First-principles data

Crystal; Space group; System; lab value; Method; Remark; Result
triclinic Re2SSe2Te; No. 2; sheet, 1-layer slab; -; LDA; doubtful: it includes the strain energy of another functional's geometry; ΔEf -0.39 eV atom⁻¹
tetragonal Mo6W; No. 139; -; -; AM05; -; N(E) within ~0.4 eV of EF 0.643 states/eV per atom
monoclinic Ni2Pt3Co; No. 12; neutral Ni vacancy (site 3 of 3), 36-atom supercell; -; r2SCAN; doubtful; net spin magnetization integrated over the cell 29.4 Bohr magnetons
monoclinic BiScK2Te4; No. 10; Pb-for-Bi substitution, 1 out of 4; -; mBEEF; doubtful: it includes the strain energy of another functional's geometry; substitutional energy 0.39 eV
Cs2Rb2Ag3AuS2Se2; P1; -; -; HSE06; doubtful: the cells may differ in a second way, such as a distortion that only some of them made, so their differences needn't come from the stated change; density 4.169 g/cm^3
cubic BiPtSe; No. 198; Sb-for-Bi substitution, 1 out of 8; -; r2SCAN; -; N(E) within ~0.4 eV of EF 0.409 states/eV per atom
rhombohedral InAu2Mg4; No. 166; neutral Mg vacancy (10-fold site), 28-site supercell, all Δμ = 0 relative to the elemental phases; -; MS1; -; ΔEf 0.71 eV
hexagonal GaV3C2; No. 194; Ge-for-Ga substitution, 1 out of 8; -; LDA; -; N(E) within ~0.4 eV of EF 0.579 states/eV per atom
monoclinic Al5In2P4Sb3; No. 8; neutral P-on-Sb antisite (next to 3 Al and 1 In), 70-site supercell, all Δμ = 0 relative to the elemental phases; -; HSE06; doubtful: it includes the strain energy of another functional's geometry; ΔEf -0.69 eV
SnSb3Te6; -; Cl-for-Te substitution (site 3 of 6) in a sheet, 1 out of 12; -; vdW-DF-cx; doubtful; vacuum work function 4.76 eV
cubic Na; No. 229; neutral lattice vacancy, 32-site supercell, all Δμ = 0 relative to the elemental phases; Na (bcc, Im-3m): vacancy formation energy 0.4 eV (approximate, may include vacancy clusters); PBEsol; -; ΔEf 0.36 eV
tetragonal Al2NiRhLa; No. 129; (100)-oriented surface, 8.5 Å thick film; -; PBEsol; -; N(E) within ~0.2 eV of EF 0.785 states/eV per atom
trigonal PbCoIrO6; No. 149; neutral O vacancy, 27-site supercell, all Δμ = 0 relative to the elemental phases; -; r2SCAN+rVV10; doubtful: it includes the strain energy of another functional's geometry; ΔEf 2.32 eV
C14 V2Zr; -; -; -; r2SCAN; -; N(E) within ~0.4 eV of EF 1.651 states/eV per atom
tetragonal Ni2PdSc; No. 123; neutral Pd vacancy, 32-site supercell, all Δμ = 0 relative to the elemental phases; -; MACE-MPA-0 (machine-learned potential); -; ΔEf 1.96 eV
cubic ZnCuHfMg; No. 216; (110)-oriented surface, 4.5 Å thick film; -; r2SCAN+SOC; -; calculated electronic band gap 0.00 eV